Calculated properties

amorphous SiO$_{2}$ with 4.1 OH/nm², band of the rock of CH3 bonded to Si (mixed with the antisymmetric Si-C stretch of CH3 bonded to Si; the 3rd highest in wavenumber of 3 such; 3 modes per cell) at the reacting site after the step O-H* + SiMe3(OEt) → O-SiMe3* + EtOH, simulation cell of 1.5 nm² by DFT (PBEsol) (remark: such values missed their lab check in r2SCAN+rVV10; one small patch, and a learned potential made the glass; the product may have lower forms) → ω$_{harm}$ (intensity-weighted mean) 669 cm⁻¹
IGZO [P2/m], gold dopant on a gallium site ($\mathrm{Au_{Ga}}$), Ga and Zn ordered in rows, charge +1, spin 1/2, about Cs symmetry, nucleus: In with 6 O at 2.13 to 2.23 Å, 4.85 Å from the atom with the most spin, mean of 2 alike by hybrid DFT (HSE06) → spin density integrated over the atom's Voronoi cell 0.000 electrons